Computed values

formula; space group; theory; ΔE_f [eV per atom]
ordered Al0.25In0.25Ga0.5As; Pm; revPBE+D3(BJ); -0.23